With MACE-MPA-0 (machine-learned potential), we obtain for Cd$_{7}$BeS$_{6}$Se$_{2}$ [P3m1] (+1% (11$\bar{2}$0) biaxial strain) a volume of 25.8 Å³ per atom.
Calculations on CdSnSb$_{2}$ [Amm2] with TASK yield a density of states within about 0.4 eV of the Fermi level of 0.155 states/eV per atom.
With HSE06, we obtain for Mg$_{3}$Cd$_{2}$ZnS$_{6}$ [P3m1] an energy of formation of -1.17 eV per atom.
Calculations on AgF2H [R-3m] with r²SCAN yield an energy of formation of -1.41 eV per atom.
With WC, we obtain for ZrTiPd2Si2 [I-4] a computed band gap of 0.00 eV.
Calculations on ThBi [P6$_{3}$/mmc] with optB86b-vdW yield a volume of 34.5 Å³ per atom.
With r²SCAN, we obtain for Zr$_{2}$CoNi$_{3}$Ge$_{3}$ [Amm2] a volume of 14.2 Å³ per atom.
Calculations on ZnIn$_{2}$GeAs$_{4}$ [I$\bar{4}$2m] (at the lattice parameters of ZnIn$_{2}$SnAs$_{4}$) with PBEsol yield a bulk modulus of 47 GPa.